RPBE predicts that Ir/Pd(111) (single adatom) (remark: the same calculation in r2SCAN+rVV10 missed its lab check on metal adatoms; the slab's magnetism may be an artefact) has an E_ads (vs. isolated atom, negative = bound) of -3.794 eV.
r2SCAN-D4/SMD//B3LYP-D4 predicts that the cleavage of the Si–O bond by HF in water for the SiF3-OSi(OH)3 cluster model of SiO2 (1 further explicit water, etchant at 1 mol/L, associative path) (remark: this method missed its lab check; rough, as its top isn't a saddle) has an activation free energy at 25 °C (largest rise from the reactants or any earlier minimum) of 33.8 kJ mol⁻¹ and a base-10 logarithm of the per-bond Eyring rate in s⁻¹ at 25 °C and an etchant concentration of 1 mol L⁻¹ of 6.9.
r2SCAN meta-GGA predicts that an O atom (bonded to 3 In and 1 Zn; 3.93 Å from the defect) at interstitial H (charge -1; as a hydroxyl; nearest metals Zn at 2.4 Å, In at 2.6 Å, In at 2.6 Å, In at 2.7 Å and In at 2.9 Å) in amorphous In-Zn-O with In:Zn = 5:1 (remark: not checked against measurements; a learned potential made the glass; metals trap two of the electrons, and in HSE06 such forms are almost never as stable as charge +1; includes a lasting rearrangement of the glass; without the cell's charged background, about 0.2 eV higher per unit of positive charge; with the core hole its sign may differ) has an O 1s binding energy shift in the initial-state approximation, relative to the O mean in the pristine film of 0.24 eV and an initial-state contribution to the O 1s binding energy shift, referenced to the same atom with no defect present of -0.06 eV.
r2SCAN on HSE06 geometries predicts that Ta on Zr's site next to Y on Zr's site in monoclinic ZrO2 in P21/c (charge -1, spin 1/2, about C1 symmetry, nucleus: Y with 7 O at 2.18 to 2.37 Å, part of the defect, 3.34 Å from the atom with the most spin) has a Voronoi atomic spin population ρ of 0.001 electrons.
r2SCAN meta-GGA gives an extra Rh atom in amorphous Zn2SiO4 (mean over cells' lowest sites) (remark: not checked against measurements; a learned potential made the glass) a (+3/+1) defect level above the top of the valence band of 1.08 eV, a (+1/0) defect level above the top of the valence band of 2.30 eV and a (0/−1) defect level above the top of the valence band of 2.43 eV.
r2SCAN meta-GGA predicts that a Zn atom (bonded to 4 O; 3.55 Å from the defect) at an O vacancy holding two H (charge +2; as one H on metal and a hydroxyl; the missing O was bonded to 3 In and 1 Zn; nearest metals Zn at 1.7 Å, In at 2.0 Å, In at 2.6 Å, In at 3.0 Å and In at 3.6 Å) in amorphous In-Zn-O with In:Zn = 1:3 (remark: such values missed their lab check; a learned potential made the glass; the sign means little, as η is near 1) has an electric quadrupole interaction constant C_Q(⁶⁷Zn) of 21.2 MHz and a quadrupolar asymmetry parameter ηQ of 0.96.
harmonic transition-state theory on optB88-vdW//rev-vdW-DF2 gives the surface reaction ZrBr4* + H* → ZrBr3* + HBr* on D0₂₃-structured ZrAl3(110) terminated by Al (remark: the same calculation in rev-vdW-DF2 missed its lab check on barriers; the path's real top is probably higher; only an estimate, as no saddle converged) a log10 of the forward reaction rate per site in s⁻¹ at unit coverages and 200 °C of -10.0, a log10 of the forward reaction rate per site in s⁻¹ at unit coverages and 300 °C of -5.6, a log10 of the forward reaction rate per site in s⁻¹ at unit coverages and 400 °C of -2.5 and a log10 of the site-normalized backward rate constant in s⁻¹ at unit coverages, 300 °C of 12.6.
HSE06 ΔSCF on r2SCAN+rVV10 geometries gives a C atom (in a molecule with no bond to the surface; bonded to 3 H and Si; one of 2 alike) of intact adsorbed SiMe2(NMe2)2 on hydroxylated α-Al2O3(0001) surface with 15.3 bridging OH groups per nm² (adsorbed at a surface density of 0.73 × 10¹⁴ per cm²) (remark: its lab check passed, but had no case like this) a C 1s core-level binding energy (CLBE, from the surface's pre-adsorption vacuum level, aligned to one measured peak) of 288.96 eV.
r2SCAN meta-GGA predicts that Bi on Ti's site in TiC in Fm-3m has a partial charge on bismuth from Bader analysis of 1.63 e, a magnetic moment on the Bi atom of 0 μB, a relaxation volume ΔV_rel of 10.7 Å³ and a minimum Bi-C distance of 2.27 Å.
PBE0-D3(BJ)/SMD//B3LYP-D4 predicts that HF2⁻-induced splitting of GeH(SiH3)2-OH (SiGe model cluster) at its Ge–O bond under aqueous conditions (plus 3 explicit H2O, etchant conc. 1 M, proceeding associatively on a path other than the lowest found) (remark: this method missed its lab check; rough, as a constrained structure stands in for a saddle) has an activation free energy at 25 °C (largest rise from the reactants or any earlier minimum) of 52.3 kJ mol⁻¹.
harmonic transition-state theory on rev-vdW-DF2 predicts that the reaction Ta(NH2)Cp2* + H* → Ta(NH2)(Cp)* + CpH* on N-terminated ε-TaN(10-11) (remark: this method missed its lab check on barriers; only an estimate, as no saddle converged) has a log10 of the forward reaction rate per site in s⁻¹ at unit coverages and 200 °C of -6.8, a log10 of the forward reaction rate per site in s⁻¹ at unit coverages and 300 °C of -3.4, a log10 of the forward reaction rate per site in s⁻¹ at unit coverages and 400 °C of -0.9 and a log10 of the site-normalized backward rate constant in s⁻¹ at unit coverages, 300 °C of -6.3.
DD-r2SCAN predicts that a chlorine-for-nitrogen substitution in AlN (total magnetic moment 1 μB for q = +1 and 0 μB for q = 0, metastable configuration at q = 0) (remark: such values missed their lab check) has a vertical electron photoionization energy of the defect in charge state 0 of 2.01 eV and a vertical transition energy for radiative hole capture, initial charge state 0 of 4.64 eV.
r2SCAN meta-GGA gives cleavage fracture on a (111) plane decorated with P_Ge substitutional defects in Ge in Fd-3m (P coverage 1.79 atoms nm⁻² or 1 per 4 primitive 1×1 cells of the plane, no net cell charge, cut through a 2.46 Å interlayer gap, P embedded in the bulk before separation) (remark: estimated from the stress that remains) an elongation along the sheet normal of 0.02 Å.
r2SCAN meta-GGA predicts that rhenium diffusing by the vacancy mechanism in OsAl in Pm-3m (initial configuration Re on Os site plus V(Os), ground-state pair has Re shifted to the Al site) has a rhenium Bader net charge in the minimum-energy state of 0.01 e, a Re magnetic moment in the lowest-energy configuration of 0 μB, a ground-state relaxation volume of 2.0 Å³, a closest Re-Os contact in the lowest-energy structure of 2.50 Å and a closest Re-Al contact in the lowest-energy structure of 2.69 Å.
GGA-PBEsol gives a hafnium-for-indium substitution in InN (net charge +1 e) a hafnium–nitrogen distance for the 4 closest nitrogen neighbors of 2.06 Å.
LAK ΔSCF on r2SCAN geometries gives the O atom (of those within 4 Å) whose 1s level changes most at an O vacancy (charge 0) in amorphous phase of In-Ga-Zn-O with 1:1:2 cation stoichiometry (remark: not checked against measurements; a learned potential made the glass; some sites may ionize in a larger cell; some sites aren't minima in HSE06; some sites include a lasting rearrangement of the glass) a mean O 1s binding energy of the 3 sites bound to 1 In, 1 Ga and 1 Zn minus that of all O atoms in the defect-free film of -0.16 eV and a mean O 1s binding energy of the 7 sites bound to 1 In, 1 Ga and 2 Zn minus that of all O atoms in the defect-free film of 0.04 eV.
DD-PBE0 on HSE06 geometries predicts that a niobium-for-hafnium substitution adjacent to a silicon-for-hafnium substitution in monoclinic HfO2 in P21/c (charge -1, spin 1, about C1 symmetry, nucleus: O with 3 Hf at 2.11 to 2.24 Å and 1 Nb at 2.22 Å, 2.22 Å from the atom with the most spin) has an isotropic ¹⁷O hyperfine constant A_iso of 0.55 MHz, an anisotropic ¹⁷O hyperfine coupling constant b (A∥ = a + 2b) of 1.71 MHz, an e²qQ/h for ¹⁷O of -0.85 MHz and a Voronoi atomic spin population ρ of 0.067 electrons.
HSE06 ΔSCF gives a Si atom (bonded to 1 F at 1.60 Å and 3 C at 1.88 Å; bonded to the added F; 0.8 Å into the 4H-SiC from the interface at the Si face (0001) of 4H-SiC) at a Si dangling bond (backed by three C) with added F (charge 0; at the interface at the Si face (0001) of 4H-SiC) in a stack of nitrided SiO2 on the polar faces of 4H-SiC (remark: atoms' shifts narrowly missed their lab check; one small model of the interface; the frozen core made Si's shifts 12% too large in test molecules) a Si 2p core-level shift (CLS) referenced to the average binding energy inside the 4H-SiC with the defect absent of 0.87 eV.
HSE06 hybrid DFT gives a zinc-for-indium substitution adjacent to a zirconium-for-indium substitution in bixbyite In2O3 (charge +1, spin 1/2, on the In site with 6 O at a mean 2.19 Å and the In site with 6 O at a mean 2.19 Å, about C1 symmetry, nucleus: O with 3 In at 2.17 to 2.27 Å, with the most spin) an isotropic ¹⁷O hyperfine constant A_iso of -47.5 MHz, an anisotropic ¹⁷O hyperfine coupling constant b (A∥ = a + 2b) of -123 MHz, an e²qQ/h for ¹⁷O of -13.2 MHz, an electric field gradient asymmetry parameter of 0.06, a Voronoi atomic spin population ρ of 0.831 electrons and a local s-channel spin population (PAW-sphere projection) of 0.012 electrons.
HISS predicts that near-interface V_O in a HfO2/SiO2/Si(001) heterostructure (located 0.1 Å into the amorphous HfO2 film from interface 3, the second SiO2/HfO2 interface, bonded to 2 Hf atoms and 1 Si atoms) (remark: one site in one model; one charge is only metastable; the same calculation in HSE06 missed its lab check) has a thermodynamic transition level ε(+1/0) relative to the Si valence band maximum of -0.83 eV.
HSE06 on r2SCAN geometries predicts that a Ga atom (bonded to 5 O; 2.34 Å from the defect) at interstitial H (charge +1; as a hydroxyl; nearest metals Ga at 2.3 Å, Ga at 2.4 Å, In at 2.5 Å, Ga at 3.0 Å and In at 3.0 Å) in amorphous In-Ga oxide (In:Ga = 1:2) (remark: such values missed their lab check; a learned potential made the glass) has a NQCC C_Q for Ga-71 of 15.9 MHz.
r2SCAN+rVV10 predicts that a neutral N atom on Si's site in H-passivated Si(001)-(2×1) with +3.0% biaxial in-plane strain (slab model with a 2.51 nm² lateral cell) has an average length of the N–host bonds in the ninth atomic layer of 1.86 Å and a mean N–host bond length in the top atomic layer, without that site's H of 1.84 Å.
DD-r2SCAN predicts that a fluorine-for-oxygen substitution adjacent to a nitrogen-for-oxygen substitution in HfSiO4 in I41/amd (most stable geometry for each charge state) (remark: the supercell may bias an open shell's anisotropy; not checked against measurements) has a lowest principal elastic dipole moment at charge +1 and EF = Ev (positive sign: defect expands the lattice) of -0.4 eV, a middle of the three eigenvalues of the elastic dipole P, charge state q = +1, Fermi level pinned at the VBM, P > 0 for expansion of 6.1 eV and a most positive principal value of the elastic dipole tensor for charge state +1, Fermi level pinned at the VBM (positive for an expansive defect) of 11.7 eV.
r2SCAN+rVV10 on rescaled rev-vdW-DF2 geometries predicts that Si/Ti-terminated TiSi(210) with one Si atom 0.7 Å below the surface replaced by Ti (axes labelled so that b < c < a) (remark: the same calculation in rev-vdW-DF2 missed its lab check on pure metals) has a substitutional formation energy E_form (Ti supplied by solid titanium, Si removed to solid silicon) of 2.65 eV and an impurity segregation energy, E(this site) − E(same site type 5.0 Å deep) of -0.21 eV.